HSE06-D3(BJ)//r²SCAN+rVV10 predicts that the reaction O-H* + BMe3 → O-BMe2* + CH4 (first ligand exchange) on hydroxylated α-Al2O3(0001), with 15.3 bridging OH per nm² (1.37 nm² cell) has a calculated pre-reaction bandgap of the thin slab with surface states included of 5.65 eV, a highest occupied orbital energy E_HOMO of the unreacted slab (vacuum level at zero) of -6.33 eV, an energy of the slab's lowest unoccupied state relative to the vacuum level before reaction of -0.68 eV, a calculated gap between the highest occupied and lowest unoccupied levels of the reacted thin slab (surface states included, any gaseous product removed) of 5.74 eV, an energy of the slab's highest occupied state with respect to vacuum after reaction and desorption of any gaseous byproduct of -6.55 eV and a position of the reacted slab's lowest empty electronic state relative to E_vac after release of any product gas of -0.82 eV. HSE06-D3(BJ)//r²SCAN+rVV10 gives the etch step (*O)(*Si)(*SiCl)SiCl + HCl(g) → (*O)(*Si)SiCl2 + *SiHCl (HCl breaking the Si-Si dimer bond; O inserted in one of its back bonds) on Si(100)-(2×1), with one Cl on each dimer atom (1.18 nm² cell) (remark: its k-points omit Γ, so the gap may be too wide) a calculated pre-reaction bandgap of the thin slab with surface states of 2.16 eV, a slab valence band maximum (VBM) including surface states, relative to vacuum, before reaction of -6.61 eV, a slab LUMO energy vs. vacuum before the reaction step of -4.45 eV, a calculated post-step slab gap (thin slab, incl. surface states, free of gaseous products) of 2.16 eV, an E_HOMO − E_vac of the slab (after the step, any gaseous product desorbed) of -6.56 eV and a bottom of the slab's unoccupied states relative to vacuum at the end of the step, with any evolved gas removed of -4.40 eV.